Sn (single atom) / free-standing 1L h-BN with tetravacancy (1 N + 3 adjacent atoms missing); rev-vdW-DF2 on r2SCAN+rVV10 geometries (remark: the same calculation in r2SCAN+rVV10 missed its lab check); E<sub>b</sub> at the lowest-energy site, relative to the free atom (positive = bound): 5.96 eV; energy change from an adatom on the pristine sheet to the most stable site: -5.44 eV
single Ni atom on freestanding 1T-ZrS<sub>2</sub> monolayer with two S vacancies at nearest sites on opposite faces; RPBE on r2SCAN+rVV10 geometries (remark: the same calculation in r2SCAN+rVV10 missed its lab check; the empty opening is metastable); E<sub>b</sub> at the lowest-energy site, relative to the free atom (positive = bound): 4.32 eV; transition-state energy relative to the isolated atom, for passage through the sheet: -2.88 eV; energy change from an adatom on the pristine sheet to the most stable site: -0.36 eV; energy of the penetration transition state referenced to the adatom on the pristine sheet: 1.09 eV
Mn adatom on a free-standing 1T-SnS<sub>2</sub> monolayer containing a single top-layer S vacancy; HSE06+rVV10 on r2SCAN+rVV10 geometries (remark: the same calculation in r2SCAN+rVV10 missed its lab check; a lower state that displaces an atom of the sheet isn't counted); E<sub>b</sub> at the lowest-energy site, relative to the free atom (positive = bound): 3.90 eV; energy change from an adatom on the pristine sheet to the most stable site: -1.07 eV
one Al atom on free-standing graphene with a trivacancy; rev-vdW-DF2 on r2SCAN+rVV10 geometries (remark: the same calculation in r2SCAN+rVV10 missed its lab check); E<sub>b</sub> at the lowest-energy site, relative to the free atom (positive = bound): 5.81 eV; transition-state energy relative to the isolated atom, for passage through the sheet: -5.64 eV; energy change from an adatom on the pristine sheet to the most stable site: -4.67 eV; energy of the penetration transition state referenced to the adatom on the pristine sheet: -4.49 eV
one Au atom on free-standing pristine monolayer 1H-TaS2; r2SCAN+rVV10 on rev-vdW-DF2 geometries (remark: this method missed its lab check; noisy, as this method makes the sheet falsely magnetic); E<sub>b</sub> at the lowest-energy site, relative to the free atom (positive = bound): 1.70 eV; transition-state energy relative to the isolated atom, for passage through the sheet: 1.82 eV
Sc/1H-WS<sub>2</sub> free-standing monolayer with a four-S vacancy cluster made of two adjacent empty columns (one Sc atom); HSE06+rVV10 on r2SCAN+rVV10 geometries (remark: the same calculation in r2SCAN+rVV10 missed its lab check); E<sub>b</sub> at the lowest-energy site, relative to the free atom (positive = bound): 5.01 eV; transition-state energy relative to the isolated atom, for passage through the sheet: -1.89 eV; energy change from an adatom on the pristine sheet to the most stable site: -3.58 eV; energy of the penetration transition state referenced to the adatom on the pristine sheet: -0.46 eV
single Ag atom on defective monolayer h-BN (free-standing, single B vacancy); r2SCAN+rVV10 (remark: this method missed its lab check); E<sub>b</sub> at the lowest-energy site, relative to the free atom (positive = bound): 3.80 eV; transition-state energy relative to the isolated atom, for passage through the sheet: -2.50 eV; energy of the Ag atom at its global minimum site, bulk Ag as reference: -0.63 eV; transition-state energy for passing through the sheet, relative to bulk Ag: 0.66 eV; energy change from an adatom on the pristine sheet to the most stable site: -3.50 eV; energy of the penetration transition state referenced to the adatom on the pristine sheet: -2.21 eV
one Sb atom on free-standing monolayer 1H-MoTe2 with one Te vacancy in the upper face; HSE06+rVV10 on r2SCAN+rVV10 geometries (remark: the same calculation in r2SCAN+rVV10 missed its lab check); E<sub>b</sub> at the lowest-energy site, relative to the free atom (positive = bound): 4.58 eV; transition-state energy relative to the isolated atom, for passage through the sheet: 0.98 eV; energy change from an adatom on the pristine sheet to the most stable site: -4.09 eV; energy of the penetration transition state referenced to the adatom on the pristine sheet: 1.47 eV
lone palladium (Pd) atom on free-standing monolayer h-BN with an isolated B vacancy, lattice stretched 2% in both in-plane directions; RPBE on r2SCAN+rVV10 geometries (remark: the same calculation in r2SCAN+rVV10 missed its lab check); E<sub>b</sub> at the lowest-energy site, relative to the free atom (positive = bound): 4.85 eV; transition-state energy relative to the isolated atom, for passage through the sheet: -3.41 eV; energy change from an adatom on the pristine sheet to the most stable site: -4.29 eV; energy of the penetration transition state referenced to the adatom on the pristine sheet: -2.84 eV
Al (Fm-3m), O_i-S_Al defect pair (S off-center), 108-site supercell, O–S distance 2.79 Å, no shared host neighbors, O coordinated by 3 Al and S by 3 Al; DFT-r2SCAN (remark: not checked against measurements; may include binding to the vacancy beside S); binding energy (positive for attraction): 0.139 eV
lone niobium adatom on suspended monolayer 1H-TaS<sub>2</sub> with a tantalum monovacancy; r2SCAN+rVV10 on rev-vdW-DF2 geometries (remark: this method missed its lab check; noisy, as this method makes the sheet falsely magnetic); E<sub>b</sub> at the lowest-energy site, relative to the free atom (positive = bound): 12.75 eV; energy change from an adatom on the pristine sheet to the most stable site: -6.82 eV
lone cobalt adatom on suspended monolayer 1H-WS<sub>2</sub> with a tungsten monovacancy; r2SCAN+rVV10 (remark: this method missed its lab check); E<sub>b</sub> at the lowest-energy site, relative to the free atom (positive = bound): 7.84 eV; energy of the Co atom at its global minimum site, bulk Co as reference: -2.94 eV; energy change from an adatom on the pristine sheet to the most stable site: -5.69 eV
Cu (Fm-3m), Mn-H pair (Mn on Cu's site and interstitial H), 108-site supercell; PBEsol on rescaled r2SCAN geometries (remark: not checked against measurements); maximum binding energy among the configurations examined (attraction positive): 0.050 eV
Nb (single atom) / free-standing pristine hexagonal SiO<sub>2</sub> bilayer; RPBE on r2SCAN+rVV10 geometries (remark: the same calculation in r2SCAN+rVV10 missed its lab check); E<sub>b</sub> at the lowest-energy site, relative to the free atom (positive = bound): 0.74 eV; transition-state energy relative to the isolated atom, for passage through the sheet: 1.12 eV
Ti/1H-WSe<sub>2</sub> free-standing monolayer with a four-Se vacancy cluster made of two adjacent empty columns (one Ti atom); rev-vdW-DF2 on r2SCAN+rVV10 geometries (remark: the same calculation in r2SCAN+rVV10 missed its lab check); E<sub>b</sub> at the lowest-energy site, relative to the free atom (positive = bound): 5.21 eV; transition-state energy relative to the isolated atom, for passage through the sheet: -4.10 eV; energy change from an adatom on the pristine sheet to the most stable site: -3.46 eV; energy of the penetration transition state referenced to the adatom on the pristine sheet: -2.35 eV
Fe single atom + V_S(top) in free-standing 1H-MoS<sub>2</sub> monolayer; rev-vdW-DF2 on r2SCAN+rVV10 geometries (remark: the same calculation in r2SCAN+rVV10 missed its lab check); E<sub>b</sub> at the lowest-energy site, relative to the free atom (positive = bound): 3.67 eV; transition-state energy relative to the isolated atom, for passage through the sheet: -0.73 eV; energy change from an adatom on the pristine sheet to the most stable site: -1.38 eV; energy of the penetration transition state referenced to the adatom on the pristine sheet: 1.56 eV
Sn single atom + V_S(top) in free-standing 1H-MoS<sub>2</sub> monolayer; HSE06+rVV10 on r2SCAN+rVV10 geometries (remark: the same calculation in r2SCAN+rVV10 missed its lab check); E<sub>b</sub> at the lowest-energy site, relative to the free atom (positive = bound): 3.82 eV; transition-state energy relative to the isolated atom, for passage through the sheet: 3.10 eV; energy change from an adatom on the pristine sheet to the most stable site: -2.67 eV; energy of the penetration transition state referenced to the adatom on the pristine sheet: 4.25 eV
one Ir atom on free-standing monolayer 1H-WS2 with one W vacancy; rev-vdW-DF2 on r2SCAN+rVV10 geometries (remark: the same calculation in r2SCAN+rVV10 missed its lab check); E<sub>b</sub> at the lowest-energy site, relative to the free atom (positive = bound): 10.09 eV; energy change from an adatom on the pristine sheet to the most stable site: -7.01 eV
single Hf atom on freestanding pristine monolayer 1H-WSe<sub>2</sub>; HSE06+rVV10 on r2SCAN+rVV10 geometries (remark: the same calculation in r2SCAN+rVV10 missed its lab check; a lower state that displaces an atom of the sheet isn't counted); E<sub>b</sub> at the lowest-energy site, relative to the free atom (positive = bound): 3.15 eV
one Fe atom on suspended single-layer 1H-MoSe<sub>2</sub> with two vertically aligned Se vacancies, one per face; r2SCAN+rVV10 (remark: this method missed its lab check); E<sub>b</sub> at the lowest-energy site, relative to the free atom (positive = bound): 3.64 eV; transition-state energy relative to the isolated atom, for passage through the sheet: -2.03 eV; energy of the Fe atom at its global minimum site, bulk Fe as reference: 1.24 eV; transition-state energy for passing through the sheet, relative to bulk Fe: 2.85 eV; energy change from an adatom on the pristine sheet to the most stable site: -1.97 eV; energy of the penetration transition state referenced to the adatom on the pristine sheet: -0.36 eV
Au adatom on suspended single-layer 1H-MoS<sub>2</sub> with a single Nb_Mo substitution; HSE06+rVV10 on r2SCAN+rVV10 geometries (remark: the same calculation in r2SCAN+rVV10 missed its lab check); E<sub>b</sub> at the lowest-energy site, relative to the free atom (positive = bound): 1.87 eV; transition-state energy relative to the isolated atom, for passage through the sheet: 4.04 eV; energy change from an adatom on the pristine sheet to the most stable site: -1.07 eV; energy of the penetration transition state referenced to the adatom on the pristine sheet: 4.85 eV
single Mn adatom on freestanding graphene with one C vacancy, lattice expanded 4% in both in-plane directions; HSE06+rVV10 on r2SCAN+rVV10 geometries (remark: the same calculation in r2SCAN+rVV10 missed its lab check); E<sub>b</sub> at the lowest-energy site, relative to the free atom (positive = bound): 5.95 eV; transition-state energy relative to the isolated atom, for passage through the sheet: -4.59 eV; energy change from an adatom on the pristine sheet to the most stable site: -5.57 eV; energy of the penetration transition state referenced to the adatom on the pristine sheet: -4.21 eV
Ru (P6<sub>3</sub>/mmc), complex of two titanium atoms replacing two ruthenium atoms, 96-site supercell, pair separation 2.81 Å, lattice-site separation 2.65 Å, 4 common host neighbors; RPBE on rescaled r2SCAN geometries (remark: the same calculation in r2SCAN missed its lab check on indium's pairs in Cu and Ag); binding energy (positive for attraction): -0.246 eV
single Zn atom on freestanding GaS monolayer with one S vacancy in the top S layer; rev-vdW-DF2 on r2SCAN+rVV10 geometries (remark: the same calculation in r2SCAN+rVV10 missed its lab check; may not be converged; a lower state that displaces an atom of the sheet isn't counted); E<sub>b</sub> at the lowest-energy site, relative to the free atom (positive = bound): 0.00 eV; energy change from an adatom on the pristine sheet to the most stable site: 0.11 eV